First-principles data

TaNb2VN4 (P-6m2) by DFT (PBEsol) (remark: without LO-TO splitting) -> top optical phonon 639 cm-1
Nb2WS5Se (Cm) by rVV10 (remark: without LO-TO splitting) -> top optical phonon 370 cm-1
CuPtRhNb (I-4m2) by PET-MAD-S 1.6 (machine-learned potential) (remark: without LO-TO splitting) -> top optical phonon 197 cm-1
Mo3Zr2Ge4 (P21/c) by DFT (PBEsol) (remark: without LO-TO splitting) -> top optical phonon 302 cm-1
MgSc3In2 (P4/mmm) by DFT (PBEsol) (remark: without LO-TO splitting) -> top optical phonon 262 cm-1
Cd5S3SeTe (Imm2) by Stillinger-Weber (force field) (remark: without LO-TO splitting) -> top optical phonon 374 cm-1
Ga3TeSeS (Cm) by rVV10 (remark: without LO-TO splitting) -> top optical phonon 315 cm-1
SnB2O3F2 (P31m) by rVV10 (remark: without LO-TO splitting) -> top optical phonon 945 cm-1
Al4Ni3Ru (P4/mmm) by PET-OMat-S (machine-learned potential) (remark: without LO-TO splitting) -> top optical phonon 386 cm-1
NiY2F8 (C2/m) by PET-OMat-S (machine-learned potential) (remark: without LO-TO splitting) -> top optical phonon 563 cm-1
Ge2SeTe (Pmc21) by rev-vdW-DF2 (remark: without LO-TO splitting) -> top optical phonon 201 cm-1
NiCo2Fe (P4mm) by DFT (PBEsol) (remark: without LO-TO splitting) -> top optical phonon 299 cm-1